Computed values

compound  system  theory  remark  smallest-magnitude principal value of the ²⁹Si hyperfine tensor [MHz]  ²⁹Si A-tensor principal component of second-largest magnitude [MHz]  ²⁹Si A-tensor eigenvalue of greatest magnitude [MHz]
diamond cubic silicon  Zn_Si, charge -1, spin 1/2, about Cs symmetry, nucleus: Si with 4 Si at 2.35 to 2.36 Å, 5.98 Å from the atom with the most spin  DFT-HSE06  the isotropic part lacks core polarization  -5.84  -6.04  -16.3